r²SCAN run on Zn12 Zr1 [No. 139] finished: mean Bader charge on zirconium atoms = 1.43 e, mean Bader charge on zinc atoms = -0.12 e
r²SCAN run on Fe2Ni5Pd5 [C2/m] finished: mean Bader charge on iron atoms = 0.68 e, mean Bader charge on nickel atoms = 0.08 e, mean Bader charge on palladium atoms = -0.35 e
r²SCAN run on Ag3 Au2 Sr3 [No. 63] finished: mean Bader charge on strontium atoms = 1.38 e, mean Bader charge on silver atoms = -0.67 e, mean Bader charge on gold atoms = -1.06 e
r²SCAN run on Ag1 Au3 La4 [No. 25] finished: mean Bader charge on lanthanum atoms = 1.45 e, mean Bader charge on silver atoms = -1.20 e, mean Bader charge on gold atoms = -1.54 e
r²SCAN run on K3LiPd2O6 [C2/m] finished: mean Bader charge on potassium atoms = 0.82 e, mean Bader charge on lithium atoms = 0.90 e, mean Bader charge on palladium atoms = 1.42 e, mean Bader charge on oxygen atoms = -1.03 e
r2SCAN+rVV10 run on CsPd2Bi [Pmmn] finished: mean Bader charge on cesium atoms = 0.71 e, mean Bader charge on palladium atoms = -0.40 e, mean Bader charge on bismuth atoms = 0.08 e
r2SCAN+rVV10 run on C4H6N2O6 [No. 2] finished: mean Bader charge on carbon atoms = 1.58 e, mean Bader charge on hydrogen atoms = 0.60 e, mean Bader charge on oxygen atoms = -1.21 e, mean Bader charge on nitrogen atoms = -1.34 e
r2SCAN+U run on Cl6 K1 Na1 Np1 [No. 163] finished: mean Bader charge on potassium atoms = 0.89 e, mean Bader charge on sodium atoms = 0.89 e, mean Bader charge on neptunium atoms = 2.37 e, mean Bader charge on chlorine atoms = -0.69 e
r²SCAN run on Al4 Mo2 Y1 [No. 139] finished: mean Bader charge on yttrium atoms = 1.54 e, mean Bader charge on molybdenum atoms = -0.89 e, mean Bader charge on aluminum atoms = 0.06 e
r²SCAN run on Ba2 O6 Sr1 W1 [No. 148] finished: mean Bader charge on barium atoms = 1.60 e, mean Bader charge on strontium atoms = 1.59 e, mean Bader charge on tungsten atoms = 3.14 e, mean Bader charge on oxygen atoms = -1.32 e
r2SCAN+rVV10 run on Y8AuTe4Se3 [R-3m] finished: mean Bader charge on yttrium atoms = 1.70 e, mean Bader charge on gold atoms = -2.67 e, mean Bader charge on tellurium atoms = -1.48 e, mean Bader charge on selenium atoms = -1.67 e
r²SCAN run on B4 Ga3 O12 Sr1 [No. 155] finished: mean Bader charge on strontium atoms = 1.66 e, mean Bader charge on gallium atoms = 2.09 e, mean Bader charge on boron atoms = 2.43 e, mean Bader charge on oxygen atoms = -1.47 e